crystal; space group; functional; remark; highest zone-center phonon frequency [cm-1]
B1 C2 Zr6; No. 162; MACE-MPA-0 (machine-learned potential); without LO-TO splitting; 482